According to MS1, a (112̄0)-oriented surface of hafnium zirconium titanium nitride HfZr₂TiN₄ in P3m1 (thickness t = 6.2 Å) has a workfunction of 3.7 eV.
At the DFT-HSE06 level, the (100) surface of SrPd2InSi in P4/nmm (6.5 Å film) shows a workfunction of 3.7 eV.
According to DFT-HSE06, a (010)-oriented surface of Pt-Pd-Bi compound PtPd₄Bi in C2/m (thickness t = 8.5 Å) has a workfunction of 4.8 eV.
According to DFT (LDA), a 2D sheet of AgP₂F₁₂ has a workfunction of 10.0 eV.
At the DFT-HSE06 level, the Rh₃GeBi₂(100) surface in Cmc2₁ (thickness t = 11.6 Å) shows a workfunction of 4.4 eV.
According to SOGGA, a (110)-oriented surface of silver tin antimonide AgSn₄Sb₅ in I4/mmm (thickness t = 12.0 Å) has a workfunction of 4.5 eV.
At the DFT-PBEsol level, a thin film exposing the (100) face of palladium silver fluoride PdAgF₄ (~11 Å thick ({110} of the parent tetragonal lattice), outermost F replaced by Cl) shows a workfunction of 5.8 eV.
According to DFT-HSE06, a (110)-oriented surface of Ir-Rh compound Ir₃Rh₅ in P4/mmm (thickness t = 7.6 Å) has a workfunction of 5.4 eV.
At the DFT-r2SCAN level, a (110)-oriented surface of Sc-Ag-Cu-In compound ScAgCuIn in F4̄3m (thickness t = 13.8 Å) shows a workfunction of 4.1 eV.
At the DFT-PBEsol level, the (110) surface of BaCuMnSe3 in Cmcm (11.4 Å film) shows a workfunction of 4.1 eV.
According to DFT-r2SCAN, a (100)-oriented surface of Mo-Ru-Al compound MoRu₄Al₃ in I4/mmm (thickness t = 8.5 Å) has a workfunction of 4.9 eV.
At the DFT-HSE06 level, a Ge-on-In substitution (GeIn) (site 1 of 7) in a sheet of In₇GaSe₅S₃ (site fraction 1/14) (remark: doubtful) shows a workfunction of 4.4 eV.
At the WC level, the (100) surface of ScAuAg in P4/nmm (8.8 Å film) shows a workfunction of 3.9 eV.
According to BEEF-vdW, the (100) surface of Zr2FeSi2 in P4/mbm (6.1 Å film) has a workfunction of 3.9 eV.
At the DFT-HSE06 level, a (101)-oriented surface of Zr-Mo compound Zr₅Mo in P4/mmm (thickness t = 12.7 Å) (remark: doubtful: the cells may differ in a second way, such as a distortion that only some of them made, so their differences needn't come from the stated change) shows a workfunction of 3.3 eV.
According to DFT-r2SCAN, a (010) film of Ca6Pt5Ag (about 7 Å thick ({110} on the underlying cubic axes), with Sr for the outermost Ca) (remark: doubtful) has a workfunction of 2.4 eV.
According to r2SCAN-L, a (10-11) film of Mg2LaAs2 (about 10 Å thick (on the ordered crystal's own axes)) has a workfunction of 4.4 eV.
At the rev-vdW-DF2 level, a (110)-oriented surface of Zr-Nb-Ru compound ZrNbRu₂ in Fm3̄m (thickness t = 9.0 Å) shows a workfunction of 4.4 eV.
At the DFT-HSE06 level, a (110)-oriented surface of Ti-V compound TiV₅ in C2/m (thickness t = 7.3 Å) shows a workfunction of 3.8 eV.
According to DFT-HSE06, a (110)-oriented surface of Ag-Cu compound Ag₅Cu in P4/mmm (thickness t = 6.0 Å) has a workfunction of 4.2 eV.
According to DFT (LDA), a (110)-oriented surface of Mg-Y-Sc-Al compound MgYScAl in F4̄3m (thickness t = 10.0 Å) has a workfunction of 4.0 eV.
According to DFT-PBEsol, a (101̄0)-oriented surface of La-Ga-Sn compound La₆GaSn₂ in P6̄2m (thickness t = 21.2 Å) has a workfunction of 2.8 eV.
At the DFT-PBEsol level, a sheet of V3S2 shows a workfunction of 4.3 eV.
At the HISS level, a (110)-oriented surface of Sr-Sn-Bi compound Sr₂Sn₂Bi in Cmmm (thickness t = 4.4 Å) shows a workfunction of 3.4 eV.
At the r2SCAN+D3(BJ)-ATM level, the (110) surface of Hf2Pt2GaBi in I-42d (4.5 Å film) shows a workfunction of 4.1 eV.
At the DFT-r2SCAN level, the (100) surface of CoGaGe in P4/nmm (11.8 Å film) shows a workfunction of 4.8 eV.
At the r2SCAN+rVV10 level, a (100)-oriented surface of Mg-Pt-Al compound MgPt₂Al in I4/mmm (thickness t = 10.2 Å) shows a workfunction of 4.6 eV.
At the DFT-r2SCAN level, a (100)-oriented surface of Ir-Co-Ni-Al compound IrCoNi₂Al₄ in I4mm (thickness t = 10.0 Å) shows a workfunction of 5.0 eV.
At the DFT (LDA) level, the fluorite-type AuIn₂(311) surface (thickness t = 11.8 Å) shows a workfunction of 4.5 eV.
According to vdW-DF-C09, a (110)-oriented surface of Mg-Zn-Ga compound Mg₄ZnGa in P4/mmm (thickness t = 6.9 Å) has a workfunction of 3.4 eV.
According to mTASK, a (100) film of ZnIn8 (about 10 Å thick ({110} on the underlying cubic axes), with Hg for the outermost In) has a workfunction of 3.8 eV.
At the DFT (LDA) level, a (101)-oriented surface of Ti-Mo-Ga compound TiMo₂Ga₂ in P4/mbm (thickness t = 9.1 Å) (remark: doubtful: the cells may differ in a second way, such as a distortion that only some of them made, so their differences needn't come from the stated change) shows a workfunction of 4.2 eV.